Simulation summary

Mo0.5W0.5S2 on MoSeS
functional: r2SCAN+rVV10
binding energy per unit area: 17.6 meV/Å^2
interlayer spacing: 3.41 Å
interface dipole potential step: -0.0231 eV

monolayer MoxW1−xTe2 (x = 0.25) stacked on monolayer tin disulfide
functional: r2SCAN+rVV10
remark: unreliable, as it has next to no gap
binding energy per unit area: 14.8 meV/Å^2
interlayer spacing: 3.66 Å
interface dipole potential step: -0.122 eV